Calculated properties

CdZnTeSe in R3m by PBEsol → electron band mass 0.07 m0
trigonal lanthanum scandium oxide LaScO3 in P3m1 by PBEsol → electron band mass 1.02 m0